Calculated properties

Q: What does OFR2 give for Cs₃Na₃As₂ in #166?
A: The electron effective mass is 0.17 m0.